Calculated properties

an O vacancy with added 2 F near the interface of amorphous SiO2 on amorphous InGaZnO4 (model 2), 5.7 Å into the amorphous SiO2 from interface 1; HISS (remark: one site in one model; not checked against measurements); passivation reaction energy (negative if exothermic) exchanging atoms with F2 molecules (Fermi level at mid-gap of amorphous InGaZnO4) -8.85 eV; passivation reaction energy (negative if exothermic) from 2 HF, releasing H2 (Fermi level at mid-gap of amorphous InGaZnO4) -2.77 eV